Computed values

Ca2 La2 Pd1 Pt2 (C2/m, #12); r²SCAN; DOS at the Fermi level (SOC included) 0.48 per eV per atom
Bi2 In9 Zn1 (P4/mmm, #123); r²SCAN; DOS at the Fermi level (SOC included) 0.47 per eV per atom
Ga1 Sn1 Ti6 (Pm-3, #200); r²SCAN; DOS at the Fermi level (SOC included) 0.81 per eV per atom
Au1 Ca2 Te1 (Cmcm, #63); r2SCAN+rVV10; DOS at the Fermi level (SOC included) 0.46 per eV per atom
Au4 In9 Sr11 (Cmmm, #65); r²SCAN; DOS at the Fermi level (SOC included) 0.40 per eV per atom
Au3InSb2 (I4/mmm); r²SCAN; DOS at the Fermi level (SOC included) 0.39 per eV per atom
TaV5Cr6 (Cmmm); r²SCAN; DOS at the Fermi level (SOC included) 0.90 per eV per atom; SOC-corrected cohesive energy 4.25 eV per atom
Ag3 Al2 Au4 (C2/m, #12); r²SCAN; DOS at the Fermi level (SOC included) 0.25 per eV per atom
B2 Bi1 Ca2 Rh5 (P4/mbm, #127); r²SCAN; DOS at the Fermi level (SOC included) 0.41 per eV per atom
Se6 Te1 Ti3 (P-3m1, #164); r2SCAN+rVV10; DOS at the Fermi level (SOC included) 0.29 per eV per atom
Ba6Te3SCl2 (C2/m); r2SCAN+rVV10; DOS at the Fermi level (SOC included) 0.37 per eV per atom
Np1 S8 Tl3 U3 (R-3m, #166); r2SCAN+rVV10; DOS at the Fermi level (SOC included) 0.36 per eV per atom
Sb3 Sn1 (R-3m, #166); r2SCAN+rVV10; DOS at the Fermi level (SOC included) 0.28 per eV per atom
Al11 Ir1 Sr1 (C2/m, #12); r²SCAN; DOS at the Fermi level (SOC included) 0.36 per eV per atom
Ge1 Ni1 Pt2 (I4/mcm, #140); r²SCAN; DOS at the Fermi level (SOC included) 0.19 per eV per atom
Np3 Se4 (I-43d, #220); r²SCAN; DOS at the Fermi level (SOC included) 0.45 per eV per atom
Bi2 Ca6 N1 S1 (Fm-3m, #225); r2SCAN+rVV10; DOS at the Fermi level (SOC included) 0.35 per eV per atom
Au2 In3 La2 (C2/m, #12); r²SCAN; DOS at the Fermi level (SOC included) 0.62 per eV per atom
Cu1 La1 Pt1 Sn2 (I-4m2, #119); r²SCAN; DOS at the Fermi level (SOC included) 0.39 per eV per atom
Ta2 Te4 Ti1 (C2/m, #12); r²SCAN; DOS at the Fermi level (SOC included) 0.33 per eV per atom
Rh2 Ta1 V1 (P4/mmm, #123); r²SCAN; DOS at the Fermi level (SOC included) 0.53 per eV per atom; SOC-corrected cohesive energy 6.13 eV per atom
Ac3 Cu1 Mn2 O9 (P-3m1, #164); r2SCAN+U; DOS at the Fermi level (SOC included) 0.07 per eV per atom
SrPtSi (P213); r²SCAN; DOS at the Fermi level (SOC included) 0.17 per eV per atom
Al2 Hg1 Po4 (I-4, #82); r2SCAN+rVV10; DOS at the Fermi level (SOC included) 0.002 per eV per atom